Within GGA-PBEsol, TiMoAl6 (Cmme) (at 8 GPa) is found to have a volume per atom of 14 Å^3/atom.
Br₃F (Cmc2₁) was studied in HSE06+D3, where its calculated electronic band gap equals 3.0 eV.
PtAg (Fd-3m) was studied in GGA-PBEsol (remark: doubtful), where its density of states N(E) averaged over approximately EF ± 0.2 eV equals 0.488 states/eV per atom.
FeNiCu₂ (I-4m2) was studied in LDA, where its softest optical mode frequency at q = 0 (negative if unstable) equals 203.7 1/cm.